First-principles data

## Si2O3Se (Cm, #8)
r2SCAN+rVV10 results
theoretical band-gap energy: 4.25 eV

## trigonal Ge2Sb2Te5
r2SCAN+D4 results
volume per atom: 30.7 Å3/atom

## Zr2Ni6Rh (C2/m)
r2SCAN results
modulus of rigidity: 78 GPa
Young modulus: 206 GPa

## Sr2SF2 (P-3m1)
r2SCAN+rVV10 results
modulus of rigidity: 36 GPa
Young modulus: 90 GPa

## NbS2 (Ama2)
r2SCAN+rVV10 results
density ρ: 4.25 g/cm^3
energy above the lowest-energy combination of other phases: 16 meV per atom
cohesion energy: 5.52 eV per atom
observed: NbS2 (phase not stated): cohesive energy = 5.68 eV per atom; NbS2 (rhombohedral, R3m): density = 4.4 g/cm³ (298 K)

## BaSrPt2O6 (P2_1/m, #11)
r2SCAN, with faces that a learned potential relaxed and DFT didn't results
formation energy of a 5 nm nanoparticle from MLIP-relaxed slabs (no DFT relaxation): -1.601 eV per atom

## TlZr2S4 (P21/m), compare: mixture
LDA against the same mixture relaxed again results
LDA energy relative to the mixture of competing phases: -10 meV per atom

## Ag2CoO2 (R-3m, #166), (0001)-oriented surface, ISPIN = 1
r2SCAN+U+rVV10 results
remark: perhaps lowered by a distortion
surface formation energy: 1.63 J m-2

## Na3Li4SrAg2Mg2Te8 (C2/m, #12)
r2SCAN results
K_0: 29 GPa

## TiV2O7 (Pa-3, #205)
r2SCAN results
volume per atom: 15.7 Å3/atom

## NaCl-type PaC
r2SCAN results
volume per atom: 16.4 Å3/atom

## Ni3GaSi5 (Imm2, #44)
r2SCAN results
volume per atom: 13.2 Å3/atom